Calculated properties

We ran ωB97M-V without VV10//ωB97X-D3(BJ) on gaseous Ga(iPr)3 (name: triisopropylgallium) (remark: not checked against measurements) and found that its mean static electronic polarizability is 21.1 Å³.
We ran rev-vdW-DF2 on SiH3OC(CH3)(CHC(CH3)(O)) adsorbed on Pt(111) (remark: a lower, chelated state may have been missed) and found that its zero-point energy change on adsorption is -0.07 eV, its net Bader charge on the adsorbate is 0.24 e, its work function change on adsorption (one adsorbate per 1.29 nm²) is -1.51 eV and its highest harmonic wavenumber of the adsorbate is 3057 cm-1.
We ran B2GP-PLYP-D3(BJ)//ωB97X-D3(BJ) on gaseous PH2Ph (name: phenylphosphine) (remark: not checked against measurements) and found that its vertical ionization energy is 9.29 eV and its adiabatic ionization energy is 8.25 eV.
We ran PW6B95-D3(BJ)//ωB97X-D3(BJ) on the gas-phase oxidative addition Ir(acac)(CO) + N2H4 → Ir(acac)(NH2)2(CO) (acac: acetylacetonate) (remark: the same calculation in ωB97M-V missed its lab check on transition metals' reaction enthalpies) and found that its reaction enthalpy at 298 K is -206.2 kJ/mol.
When Cl⁻ formation from gas-phase MoOCl⁻ by neutral loss of MoO is calculated with ωB97M-V//ωB97X-D3(BJ) (remark: not checked against measurements; a ground state's spin is unsure), the dissociation energy at 0 K is 2.68 eV.
When cubic rhenium trioxide (cell and coordinates from the r²SCAN meta-GGA) is calculated with HSE06 + Boltzmann transport with a constant mean free path (remark: the same calculation in r2SCAN missed its lab check), the apparent carrier density from the size of the mean Hall coefficient at 295 K is 2.53 ×10²² cm⁻³ and the Hall mobility at 295 K per nm of mean free path is 1.91 cm²/(V s).
When the gas-phase dissociative ionization e⁻ + MoOCl(OEt) → MoO(OEt) + Cl⁺ + 2 e⁻ is calculated with PBE0-D3(BJ)//ωB97X-D3(BJ) (remark: not checked against measurements), the thermochemical threshold energy at 0 K is 17.28 eV.
We ran r²SCAN on a self-trapped hole center in the peroxide configuration (q = +2) in amorphous In-Ga-Zn oxide (5:1:3 cation ratio) (on atoms up to a few Å from a valence-band-edge O atom initially bound to Zn at 2.00 Å and to In at 2.09 and 2.14 Å) (remark: a learned potential made the glass; not checked against measurements, and a related check on crystals missed; one site in one model) and found that its transition level below conduction band (+2/0) is 1.09 eV and its transition level above valence band (+2/0) is 0.07 eV.
We ran r2SCAN + Boltzmann transport with a constant mean free path on NiLuP [No. 194] (cell and coordinates from the r²SCAN meta-GGA) (remark: this method missed its lab check) and found that its ordinary weak-field Hall coefficient at 295 K (negative if electron-like) (field along a) is -2.21 ×10⁻¹⁰ m³/C, its ordinary weak-field Hall coefficient at 295 K (negative if electron-like) (field along c) is 8.36 ×10⁻¹⁰ m³/C and its ordinary weak-field Hall coefficient at 295 K (negative if electron-like) (averaged over directions) is 1.31 ×10⁻¹⁰ m³/C.
When GdScO₃ crystallized in a perovskite lattice ((001)-oriented film under +1% biaxial strain, space group P21/m, pseudocubic axes with a ≤ b, single domain, 0 K, constant strain) is calculated with PBEsol (remark: not checked against measurements), the lowest principal static permittivity is 22.4, the middle principal static permittivity is 27.2 and the highest principal static permittivity is 30.3.
We ran RPBE//rev-vdW-DF2 on N₂* on Ir(111) (remark: the same calculation in rev-vdW-DF2 missed its lab check) and found that its adsorption energy (negative if bound) is -0.18 eV and its formation energy (against NH3(g) and H2(g)) is 1.43 eV.
When Si2Cl6 adsorbed on fluorinated α-Al2O3(0001), with 15.3 bridging F per nm² (coverage 0.73 per nm², intact) is calculated with r2SCAN+rVV10, the deformation energy of the surface is 0.00 eV, the deformation energy of the adsorbate is 0.07 eV, the interaction energy of the deformed adsorbate and surface is -0.48 eV and the nonlocal dispersion term of the adsorption energy is -0.39 eV.